First-principles data

RPBE predicts that Ta diffusion along the (11-22)[1-100] symmetric tilt grain boundary in hcp Ru (remark: the same calculation in r2SCAN missed its lab check) has a ΔE_sub of Ta relative to the most stable Ta state there of 0.00 eV and a relative energy of the substitutional Ta–vacancy pair on Ru sites, referenced to the most stable Ta state there of 2.01 eV.